Compound  Symmetry  Functional  Result
NbTaN  P3m1, no. 156  r2SCAN  heat of formation -0.9 eV atom⁻¹
(001) orthorhombic potassium thiocyanate surface  -  r2SCAN+rVV10  surface energy σ 0.3 J/m2
Th2SbP  R-3m  PBEsol  rigidity modulus 44 GPa; Young's modulus 115 GPa
Nb3Ge2  P4/mbm  r2SCAN+rVV10  crystallographic density Dx 8.48 g/cc; ΔE vs. competing phases 42 meV/atom; E_coh per atom 6.21 eV atom⁻¹; density of states at the Fermi level 0.61 per eV per atom